Computed values

r2SCAN and r2SCAN+rVV10 gives CdBeTe2 (Pna21) a static relative permittivity of 9.7.